Computed values

r2SCAN+rVV10 gives the etch step Cl2(g) → Cl (on a further Si and a further Si) + Cl (on a further Si), with the surface's Si-Si parted (the first reaction of Cl2 near the Si-Si back bond of (*Si)SiCl3; once the site has reacted with 2 HCl) on Si(100)-(2×1):H with one H on each dimer atom (1.18 nm² cell) (remark: not checked against measurements) an adsorption energy before reaction (negative if bound) of -0.25 eV and a reaction energy referenced to the separated reactants of -0.67 eV.
rev-vdW-DF2//r2SCAN+rVV10 gives the etch step (*O)2TiF2 + H2O(g) → (*O)TiF2(OH) + *OH (H2O breaking the Ti-O back bond; once the site has reacted with 1 HF; Ti in place of the reacting Si atom; the site also has a dative bond to *OH) on α-cristobalite SiO₂(101) at a single-silanol coverage of 4.9 groups/nm² (1.63 nm² cell) (remark: not checked against measurements) a reactant adsorption energy (negative if bound) of -0.62 eV and a ΔE_rxn from isolated reactants to product of 0.06 eV.
HSE06-D3(BJ)//r2SCAN+rVV10 predicts that the reaction SiH3CH3(g) → SiH2CH3* + H* (dissociative adsorption) at two bonded surface atoms (bare Ge and bare Ge) on Si(110) surface with its remaining dangling bonds terminated by H (1.25 nm² cell) (remark: not checked against measurements) has an adsorption energy before reaction (negative if bound) of -0.56 eV and an energy of reaction, from isolated reactants to product of -1.91 eV.